formula; symmetry; case; functional; remark; result
α-cristobalite SiO2(101) slab terminated by 4.9 single Si–OH groups per nm² of surface; -; etch step (*O)3Si(CH3) + HCl(g) → (*O)3SiCl + CH4(g) (HCl replacing CH3), 1.63 nm² cell; transition-state theory on rev-vdW-DF2//r²SCAN+rVV10; r2SCAN+rVV10 missed its lab check on barriers; "log10 of the reaction rate per free site in s⁻¹ from the gas phase at 1 Torr and 25 °C -24.9; log10 of the reaction rate per free site in s⁻¹ from the gas phase at 1 Torr and 250 °C -13.0; log10 of the reaction rate per free site in s⁻¹ from the gas phase at 1 Torr and 600 °C -6.6; log10 of the rate constant in s⁻¹ for reaction from the adsorbed state at 25 °C -20.6; log10 of the rate constant in s⁻¹ for reaction from the adsorbed state at 250 °C -6.4; log10 of the rate constant in s⁻¹ for reaction from the adsorbed state at 600 °C 1.2"
InGaZnO4; P2/m; Al on Ga's site next to F on O's site, Ga and Zn ordered in rows, charge +1, on the O site with 1 Ga at 1.94 Å and 3 In at 2.21 to 2.23 Å, atom: Al with 4 O at 1.77 to 1.91 Å and 1 F at 2.04 Å, part of the defect; HSE06 ΔSCF on r²SCAN geometries; such values missed their lab check, which had only other elements; Al 2p binding energy minus that of aluminum substituting for gallium in charge state 0 0.54 eV
near-interface oxygen vacancy in a-Al2O3/a-InGaZnO4; -; 1.5 Å into the amorphous InGaZnO4 from interface 1, at a site bonded to 1 Ga + 2 In; TASK; "one site in one model; a nearby site is lower; a lower state of another sort isn't counted; the carrier is trapped on other atoms nearby; a lower structure may be missing; the same calculation in HSE06 missed its lab check"; effective correlation energy U_eff at charge state +1 0.01 eV
HCHO adsorbed on Al/Sc-terminated Al3Sc(111); -; -; r²SCAN+rVV10//rev-vdW-DF2; the same calculation in rev-vdW-DF2 missed its lab check; "binding energy to the surface (negative if bound) -2.41 eV; E_form (ref. CH4(g), H2O(g), H2(g)) 0.20 eV"
NH2 adsorbed on hydroxylated monoclinic HfO2(001), with 7.6 bridging OH per nm²; -; coverage 0.95 per nm², intact; HSE06-D3//r²SCAN+rVV10; not checked against measurements; ΔE_ads (negative means binding) -0.90 eV
reaction Mo((CH3)3CN)2(N(CH3)2)2(g) + 4 Si2Cl6(g) → MoSi2(s) + 6 SiCl4(g) + 2 CH3C(CH2)CH3(g) + 4 HCN(g) + 5 H2(g); -; -; optB88-vdW//rev-vdW-DF2; this method missed its lab check, putting depositions too far uphill; "electronic energy change of the reaction, ΔE 7.53 eV; reaction free energy at 200 °C with each gas at 1 bar -1.81 eV; reaction free energy at 300 °C with each gas at 1 bar -3.42 eV; reaction free energy at 400 °C with each gas at 1 bar -5.03 eV"
centrosymmetric orthorhombic (Pbcn) Hf0.25Zr0.75O2 with Ce dopants on 3.12% of the metal sites; -; stress-free, one quasi-random Zr24Hf7CeO64 cell; r2SCAN; -; "shortest pseudocubic lattice parameter 4.991 Å; median of the three pseudocubic lattice parameters 5.236 Å; largest of the three pseudocubic cell lengths 5.722 Å"
NH3* → NH2* + H* on Ir(111) precovered with 7.8 F/nm²; -; 1.03 nm² cell; RPBE//rev-vdW-DF2; not checked against measurements; reaction energy for separately adsorbed reactants and products 1.29 eV
clean (-111)-oriented monoclinic ZrO2 surface; -; C atom (bonded to O and 2 C, and to O of the surface) of intact adsorbed hexafluoroacetylacetone (enol), coverage 0.75 per nm²; HSE06 ΔSCF on r²SCAN+rVV10 geometries; "not checked against measurements; at best metastable, as a reacted form is lower"; relative C 1s binding energy (zero at C bonded to O and 2 C in Hhfac vapour, 1.31, 1.36 and 1.52 Å from the neighbouring heavy atoms) -0.52 eV
amorphous In-Ga-Zn oxide (In:Ga:Zn = 3:1:2); -; O atom (bonded to 2 In, 1 Ga and 1 Zn at 1.82 to 2.50 Å), defect-free, quenched sample 7; LAK on r²SCAN geometries; "such values missed their lab check; a learned potential made the glass"; ¹⁷O quadrupole coupling C_Q (eQV_zz/h) -2.89 MHz
Al; Fm-3m; substrate-free layer, 5.07 nm thick, parallel to the (111) plane, 22 atomic layers; r2SCAN; -; "relaxed interlayer distance between layers 1 and 2 from the top 2.326 Å; relaxed interlayer distance between layers 2 and 3 from the top 2.309 Å; relaxed interlayer distance between layers 3 and 4 from the top 2.322 Å"
gaseous AuO⁺; -; cation of: gold monoxide; ωB97M-V//ωB97X-D3(BJ); -; spin degeneracy of the electronic ground state 3
β-Si3N4(0001) surface with 6.0 NH2 groups and 6.0 NH groups per nm²; -; "etch step (*N)2(*NH)Hf(NH2) + HF(g) + H2O(g) → (*N)2(*NH)HfF + H2O(g) + NH3(g) (HF replacing NH2, with H2O as the proton's relay; Hf in place of the reacting Si atom; the site also has a dative bond to *NH), 1.50 nm² cell"; HSE06-D3(BJ)//r²SCAN+rVV10; not checked against measurements; "energy of the separated products relative to the separated reactants -1.30 eV; energy of the adsorbed products relative to the separated reactants -2.21 eV; energy cost of releasing both volatile products from the surface into the gas phase 0.91 eV"
OH adsorbed on Mo(110) precovered with 5.3 Br per nm²; -; 1.12 nm² cell; r²SCAN+rVV10//rev-vdW-DF2; the same calculation in rev-vdW-DF2 missed its lab check on clean surfaces; "formation energy relative to H2O(g) and H2(g) -1.17 eV; change in E_ads with respect to the pristine surface (positive = less strongly bound) 0.39 eV"
NiAl(110) (clean surface); -; "surface Al atom (bonded to 6 Ni and 2 Al, and to F of the adsorbate; 0.3 Å above the adsorbate-free surface's top heavy atom) beside reacted hexafluorobutadiene (split into 2 × F (on Al) and C4F4 (on Al and Ni)), coverage 1.08 per nm²"; r²SCAN+rVV10; other products may be lower; "length of the shortest aluminum–nickel bond 2.51 Å; d_max(Al–Ni) 2.73 Å; length of the shortest aluminum–aluminum bond 2.86 Å; maximum Al–Al bond length 2.95 Å; surface–adsorbate Al–F bond length 1.68 Å"
alpha-Al2O3; -; C_O–C_Al, charge +3, atom: O with 1 C at 1.38 Å and 2 Al at 1.91 to 2.12 Å, 1.4 Å from the defect; r2SCAN; -; "O Bader charge q (ground state) -1.41 e; Δq_Bader(O) relative to the pristine bulk 0.26 e"
aqueous complex formation ([Sn(H2O)5]^2+ + C2H2N3^- = [Sn(C2H3N3)(OH)(H2O)2]^+ + 2 H2O); -; ligand, in any protonation state: 1,2,4-triazole; ωB97M-V/SMD//B3LYP-D4 with 12 explicit outer waters; "this method missed its lab check; the method's mean absolute error on like measurements is 1.8 log units"; "decadic logarithm of the complexation constant at 25 °C 7.8; standard Gibbs energy of reaction (ΔrG°) at 25 °C -44.6 kJ/mol"
electron-impact dissociative attachment of GeF2Br gas forming GeFBr and F⁻; -; -; PBE0-D3(BJ)//ωB97X-D3(BJ); not checked against measurements; thermodynamic energy threshold E_thr at 0 K -0.13 eV
elementary step AlH(CH3)2* + TiCl4* → AlH(CH3)2Cl* + TiCl3* on the Al-terminated (110) surface of γ-TiAl; -; -; harmonic transition-state theory on r²SCAN+rVV10//rev-vdW-DF2; "the same calculation in rev-vdW-DF2 missed its lab check on barriers; a bond is so stretched that an adsorbate may be little more than its pieces; the energy of spin polarization is rev-vdW-DF2's; the slab's lower magnetic state isn't used"; common logarithm of the rate constant of the back reaction in s⁻¹ per site, at 300 °C and unit coverages 6.5
Cu(111) (clean surface); -; "(cyclopentadienyl)tris(dimethylamido)hafnium adsorbed on a full inhibitor layer of pivalic acid (bound by tBuCOOH → C5H9O2* + ½ H2; 3.4 per nm²), 1.48 nm² cell"; optB88-vdW//r²SCAN+rVV10; not checked against measurements; molecular adsorption energy (negative if bound) -0.84 eV
Si; Fd-3m; ordered alloy with B substituting for 1 of 8 Si atoms, neutral Si7B cell of symmetry P-43m, in shear on (111) along [11-2], other stresses relaxed; PBEsol; "not checked against measurements; earlier instabilities weren't tested"; "τ_ideal (true shear stress, first peak) 7.22 GPa; engineering shear strain γ at the ideal shear strength 30.3 %; relative change in theoretical shear strength compared with the undoped material 7.8 %"
substitutional W at a top-layer Si site of the Si-terminated tetragonal WSi2(112) surface; -; -; rev-vdW-DF2; this method missed its lab check on pure metals; "substitution energy of W for Si relative to bulk W and bulk Si 2.54 eV; energy change on moving the impurity to this site from an equivalent site 4.4 Å below the surface 0.24 eV"
gaseous Al(allyl)3; -; name: tris(allyl)aluminium; ωB97M-V//ωB97X-D3(BJ); -; "C 2p weight in the hole orbital created by vertical ionization 88 %; Al 3p weight in the hole orbital created by vertical ionization 5 %; r_rms of the orbital vacated on vertical ionisation 3.0 Å"
C-doped Ru(0001) (one substitutional dopant, site 4.2 Å below the surface); -; C relaxes off the site; RPBE on rescaled rev-vdW-DF2 geometries; the same calculation in rev-vdW-DF2 missed its lab check on pure metals; E_sub (C from CH4(g) − 2 H2(g), Ru to Ru(s)) 4.64 eV